When Cd substituting for Zn in ZnSb2O4 (space group P42/mbc) (1 in 4) is calculated with revPBE+D3(BJ), the substitution energy is 0.98 eV.
We ran revTPSS on Mo substituting for Ta in TaNbO5 (space group Pm) (1 in 4) (remark: doubtful: it includes the strain energy of another functional's geometry) and found that its substitution energy is 3.65 eV.
We ran optB88-vdW on a Fe dopant on a W site (FeW) in S1 Se3 Ta1 W1 (space group P3m1, no. 156) (1 in every 4 substituted) (remark: doubtful: it includes the strain energy of another functional's geometry) and found that its substitution energy is 1.96 eV.
We ran GGA-PBEsol on a Bi dopant on a Ti site (BiTi) in rutile TiO2 (1 in every 8 substituted) and found that its substitution energy is 7.13 eV.
When Co substituting for Ru (site 2 of 2) in NbRu3 (space group P4/mmm) (under -1.6% of biaxial strain in the (001) plane, 1 in 24) is calculated with GGA-PBEsol, the substitution energy is -0.07 eV.
When Cu substituting for Si (next to 4 Ni and 5 Pd) in PdNiSi (space group Cm) (1 in 9) is calculated with GGA-PBEsol, the substitution energy is 2.37 eV.
We ran PET-OMAD-S (machine-learned potential) on Hf substituting for Ta in Ti2TaNbRu4 (space group P4/mmm) (1 in 4) and found that its substitution energy is -0.83 eV.
When Co substituting for Cu in MgCuAl2 (space group Cmcm) (1 in 8) is calculated with MACE-MPA-0 (machine-learned potential), the substitution energy is -0.57 eV.
When a Br dopant on a Te site (BrTe) (next to 3 Sb) in In1 S1 Sb1 Te2 (space group R3m, no. 160) (1 in every 14 substituted) is calculated with rVV10 (remark: doubtful), the substitution energy is -0.99 eV.
When a Sb dopant on a S site (SbS) (site 1 of 2) in ordered Mg0.5Hg0.5Se0.25S0.75 (space group Fmm2, no. 42) (1 in every 12 substituted) is calculated with r²SCAN, the substitution energy is 2.75 eV.
We ran PET-OMat-S (machine-learned potential) on a Hf dopant on a Ti site (Hf_Ti) (site 3 of 3) in Al2 C2 Ti3 V1 (space group P3m1, no. 156) (1 in every 12 substituted) and found that its substitution energy is 0.29 eV.
We ran PBE+D3(BJ) on a Sb dopant on a Sn site (SbSn) (site 1 of 2) in Ge1 N4 Si1 Sn1 (space group Pm, no. 6) (1 in every 4 substituted) (remark: doubtful: it includes the strain energy of another functional's geometry) and found that its substitution energy is 1.60 eV.
We ran PET-OMAD-S (machine-learned potential) on In substituting for Si in LaNi2SnSi (space group I4mm) (1 in 5) and found that its substitution energy is 0.53 eV.
When a Ge dopant on a N site (GeN) in Al2 Ga2 N1 P3 (space group C2, no. 5) (1 in every 4 substituted) is calculated with PBE+D3(BJ) (remark: doubtful: it includes the strain energy of another functional's geometry), the substitution energy is 3.18 eV.
When a K dopant on a Ba site (KBa) (site 1 of 2) in Ba3 Hf1 O9 Zr2 (space group P4/mmm, no. 123) (1 in every 6 substituted) is calculated with GGA-PBE, the substitution energy is 3.98 eV.
When a Pb dopant on a Pt site (PbPt) (next to 5 Ge, 4 Ni and 1 Si) in ordered PtNiSi0.5Ge1.5 (space group Pm, no. 6) (1 in every 8 substituted) is calculated with r²SCAN+rVV10 (remark: doubtful: it includes the strain energy of another functional's geometry), the substitution energy is 4.54 eV.
We ran GGA-PBEsol on a Ge dopant on an Al site (GeAl) in ordered Ga0.5Al0.5P (space group R3m, no. 160) (1 in every 7 substituted) and found that its substitution energy is 1.04 eV.
When a Te dopant on an I site (TeI) in matlockite-type BaFI (1 in every 8 substituted) is calculated with GGA-PBE, the substitution energy is 2.39 eV.
We ran rev-vdW-DF2 on an Al dopant on a Mo site (AlMo) in ordered W0.5Mo0.5S0.5Te1.5 (space group P3m1, no. 156) (1 in every 4 substituted) and found that its substitution energy is 1.95 eV.
When a Cu dopant on a Zn site (CuZn) (site 1 of 2) in ordered Mg0.25Zn0.75O (space group Amm2, no. 38) (1 in every 12 substituted) is calculated with GGA-PBE, the substitution energy is 2.50 eV.
When a Ge dopant on an In site (GeIn) in a sheet of Bi1 In1 S3 (1 in every 7 substituted) is calculated with r²SCAN+rVV10 (remark: doubtful: it includes the strain energy of another functional's geometry), the substitution energy is 1.65 eV.
When an Al dopant on a Ge site (AlGe) in Ge1 Si1 W1 (space group I4mm, no. 107) (1 in every 9 substituted) is calculated with GGA-PBE, the substitution energy is -0.67 eV.
When Pb substituting for Zr in HfZr2N3 (space group P-3m1) (1 in 8) is calculated with GGA-PBEsol, the substitution energy is 6.96 eV.
When B substituting for C (next to 4 Nb and 2 Ta) in Ta2NbC3 (space group I4/mmm) (1 in 15) is calculated with GGA-PBE, the substitution energy is 0.04 eV.
We ran MACE-MPA-0+D3(BJ) (machine-learned potential) on a Br dopant on a Se site (BrSe) in ordered W0.25Mo0.75S1.5Se0.5 (space group Pmm2, no. 25) (1 in every 4 substituted) and found that its substitution energy is 0.46 eV.
We ran MACE-MPA-0 (machine-learned potential) on a Ge dopant on a Si site (GeSi) in low cristobalite (SiO2) (1 in every 8 substituted) and found that its substitution energy is 3.67 eV.
We ran r²SCAN+D3(BJ) on a Cu dopant on a Cd site (CuCd) in Cd1 Cl2 (space group P-4m2, no. 115) (1 in every 8 substituted) and found that its substitution energy is 2.19 eV.
When a S dopant on an As site (SAs) in As1 B3 P2 (space group Imm2, no. 44) (1 in every 5 substituted) is calculated with r²SCAN (remark: doubtful), the substitution energy is 1.16 eV.
When a Mo dopant on a Zr site (MoZr) in C15b ZrNi5 (1 in every 4 substituted) is calculated with r²SCAN (remark: doubtful: it includes the strain energy of another functional's geometry), the substitution energy is 2.03 eV.
We ran PET-OMAD-S (machine-learned potential) on In substituting for Ge (site 1 of 3) in PdPtGe (space group P1) (1 in 9) and found that its substitution energy is 0.40 eV.
We ran GGA-PBE on a Fe dopant on a vanadium site (Fe_V) in C2 Si1 V1 (space group R3m, no. 160) (1 in every 7 substituted) (remark: doubtful: it includes the strain energy of another functional's geometry) and found that its substitution energy is 1.02 eV.
We ran GGA-PBE on a K dopant on a Ba site (KBa) in B6 Ba2 Mg1 O12 (space group R-3, no. 148) (1 in every 4 substituted) and found that its substitution energy is 4.72 eV.